Computed values

Q: What does rev-vdW-DF2 give for R-stacked bilayer WSe2 sliding from the AbA BcB to the AbA CaC configuration (under a vertical pressure of 2 GPa, sites lettered from the bottom, anions in capitals) (remark: not checked against measurements; sensitive to the choice of valence shells)?
A: The shear DW energy (FK model) is 1.268 eV/nm, the tensile domain wall energy (Frenkel-Kontorova model) is 1.982 eV/nm and the tensile soliton width (Frenkel-Kontorova model) is 4.75 nm.